CsMg3ZnPAs2 (space group Pmm2, #25) was studied in DFT-PBEsol, where its harmonic mean of the directional hole effective masses equals 0.395 mₑ.

Within DFT-r2SCAN, Pb2Cd2SSe3 (space group Cm, #8) (at 3 GPa) is found to have a harmonic mean of the directional hole effective masses of 0.478 mₑ.

Ag2CdSiSe3Te (space group Cm) (at 1.5 GPa) was studied in DFT-r2SCAN, where its harmonic mean of the directional hole effective masses equals 0.792 mₑ.

Within DFT-PBEsol, ZnGeS3 (space group R-3, #148) (remark: doubtful: it relaxed to a cell whose proportions differ from the given one's by over 8%) is found to have a harmonic mean of the directional hole effective masses of 0.431 mₑ.

Pb4H8N2S2 (space group C2/c, #15) was studied in r2SCAN+rVV10+SOC (remark: doubtful), where its harmonic mean of the directional hole effective masses equals 0.638 mₑ.

Within GLLB-SC, C6H2F4O2 (space group P2_1/c, #14) (+1% biaxial strain in the (010) plane) (remark: doubtful) is found to have a harmonic mean of the directional hole effective masses of 8.649 mₑ.

Within DFT-PBEsol, Lu2OS2 (space group P2_1/c, #14) (at 10 GPa) is found to have a harmonic mean of the directional hole effective masses of 0.631 mₑ.

Within DFT-PBEsol, Yb2O2S (space group P-3m1) (remark: 4f levels left out) is found to have a harmonic mean of the directional hole effective masses of 0.871 mₑ.

PbTiAs2O8 (space group C2/m) was studied in DFT-r2SCAN, where its harmonic mean of the directional hole effective masses equals 1.081 mₑ and its median energy of optical transitions equals 7.233 eV.

C16H12N8Te2 (space group P-1, #2) was studied in r2SCAN+D3(BJ) (remark: doubtful), where its harmonic mean of the directional hole effective masses equals 4.159 mₑ.

LuCuO3 (space group Pbcm, #57) (+0.75% shear strain between [010] and [001]) was studied in DFT-r2SCAN, where its harmonic mean of the directional hole effective masses equals 1.142 mₑ, its median energy of optical transitions equals 2.829 eV, its ΔE vs. the undeformed cell equals 0.132 meV per atom and its shearing stress (τ) equals 0.491 GPa.

Al6AsP5 (space group Cm, #8) (-2% uniaxial strain along [001]) was studied in DFT-r2SCAN, where its harmonic mean of the directional hole effective masses equals 0.367 mₑ, its ΔE vs. the undeformed cell equals 3.578 meV per atom and its stress along the uniaxial loading direction (positive for tension) equals -2.697 GPa.

Within DFT-r2SCAN, Na2SeS (space group P6_3mc, #186) (-0.8% biaxial strain in the (10-10) plane) is found to have a harmonic mean of the directional hole effective masses of 0.820 mₑ, a ΔE vs. the undeformed cell of 0.569 meV per atom and an average in-plane stress (tensile positive) of -0.411 GPa.

Na2PdS2 (space group Cmc2_1, #36) was studied in vdW-DF-C09, where its harmonic mean of the directional hole effective masses equals 1.786 mₑ.

Within rVV10, C8H7SbS2 (space group P2_1, #4) is found to have a harmonic mean of the directional hole effective masses of 2.069 mₑ.

Within DFT-r2SCAN, MoWO6 (space group P4mm) (-1.6% uniaxial strain along [110]) (remark: doubtful: two programs disagree under PBEsol) is found to have a harmonic mean of the directional hole effective masses of 2.113 mₑ and a ΔE vs. the undeformed cell of 5.277 meV per atom.